Sc2InN3 (P-3m1), at a pressure of 3 GPa / WC / theoretical VBM–CBM gap 0.97 eV
ScGa2AlO6 (Cm), under biaxial strain of +1.5% in the (100) plane, other dimensions fixed / GGA-PBE / theoretical VBM–CBM gap 2.55 eV
PdPt5 (P-6m2) / LDA (VWN) / theoretical VBM–CBM gap 0.00 eV
rhombohedral KNbO3 (R3m), started as R3m / GW (G0W0@PBEsol) / theoretical VBM–CBM gap 3.94 eV
Al5P2As2Sb (I-4m2) / PBEsol0 / theoretical VBM–CBM gap 2.25 eV
AlVS4 (I-4), on the lattice of AlVSe4 / GGA-PBEsol / theoretical VBM–CBM gap 0.75 eV
Ga4As3Bi (Pmm2) / GGA-PBE / theoretical VBM–CBM gap 0.00 eV
VWN2 (Pmm2), at a pressure of 5 GPa / GGA-PBEsol / theoretical VBM–CBM gap 0.00 eV